β-silicon carbide, substitutional iron impurity at the silicon site (Fe_Si), 3C, charge state -1, S = 5/2, approximately Td symmetry; DD-PBE0 on HSE06 geometries; total carbon spin population: 0.89 electrons; total iron spin population: 3.81 electrons; total silicon spin population: 0.31 electrons